DFT results

1. t-HfO2, +2.4% biaxial strain in the (100) plane, other dimensions held: GGA-PBEsol computed Eg^dir 4.599 eV; vs measured: unstrained HfO2 (phase not stated): smallest direct gap 5.9 eV
2. wurtzite CdSe, -0.8% biaxial strain in the (11-20) plane: TASK computed Eg^dir 2.021 eV; vs measured: unstrained CdSe (α, P63mc): band gap 1.74 eV (298 K)
3. LiSn2I5 (C2): DD-r2SCANH+SOC computed Eg^dir 1.796 eV
4. NaLiO2 (P63/mmc): CAM-B3LYP computed Eg^dir 7.012 eV
5. KSc2BiO6 (R3), at 8 GPa: DD-r2SCANH computed Eg^dir 3.700 eV
6. Be2CdZn2S5 (R3m), +3% biaxial strain in the (11-20) plane, other dimensions held: M06-SX computed Eg^dir 3.044 eV
7. GeZr2O6 (Cm), on the lattice of HfZr2O6: HSE computed Eg^dir 3.961 eV
8. MgZnS2 (P-4m2), +2% biaxial strain in the (001) plane, other dimensions held: HSE computed Eg^dir 3.482 eV
9. ScInN2 (I41/amd): DD-r2SCANH computed Eg^dir 2.800 eV
10. ScInSe2 (R3m): HISS computed Eg^dir 2.247 eV
11. PoO2 (Fm-3m), +3% biaxial strain in the (001) plane, other dimensions held: WC computed Eg^dir 2.176 eV
12. AlPO4 (I-4): LDA computed Eg^dir 5.730 eV